First-principles data

At the r²SCAN level, the (0001) face of Ni₅Pa [P6/mmm, hexagonal] shows a surface energy of 2.25 J/m².
At the r²SCAN level, the (10-13) surface of Ca5V4O15 [P321] shows a surface energy of 0.46 J/m².
At the r²SCAN level, the (215) face of W₄V [I4/mmm, tetragonal] shows a surface energy of 3.74 J/m².
At the r²SCAN level, the (021) face of MoO₃ [Cc, monoclinic] shows a surface energy of 0.42 J/m².
According to r²SCAN, the (11-21) face of Th₂Zn₆Lu₂O₆S₇ [P3m1, trigonal] has a surface energy of 0.76 J/m².
At the r²SCAN+rVV10 level, the (102) face of In₂MgSiP₄ [I-42m, tetragonal] shows a surface energy of 0.93 J/m².
According to r²SCAN+rVV10, the (210) face of BeHgTe₂ [P-4m2, tetragonal] has a surface energy of 0.40 J/m².
At the r²SCAN level, the (112) surface of Ti2GaAl4Ge [C2/m] shows a surface energy of 1.44 J/m².
At the r²SCAN level, the (001) face of ThYSi₂ [Pmma, orthorhombic] shows a surface energy of 1.09 J/m².
At the r²SCAN+rVV10 level, the (100) face of GaInTl₂Te₄ [I-42m, tetragonal] shows a surface energy of 0.31 J/m².
According to r²SCAN, the (001) face of HgHf [P4/mmm, tetragonal] has a surface energy of 0.54 J/m².
According to r²SCAN, the (210) surface of K2CdH4 [Pnma] has a surface energy of 0.24 J/m².